We ran GGA-PBE on tetragonal TiTaRuCo(110) [P4mm, #99] (8.7 Å thick film) and found that its work function is 4.44 eV. We ran GGA-PBEsol on a fluorine dopant on a nitrogen site (next to 2 Hf and 4 Zr) in tetragonal HfZrN2 [P4/mmm, #123] ((001)-oriented, in-plane biaxial strain of +1%, 1 of 16 sites doped) and found that its lattice constant a is 3.232 Å, its lattice constant c is 4.541 Å, its mean distance from the doped site to its 6 nearest neighbours is 2.463 Å and its change in volume per atom is 0.753 %.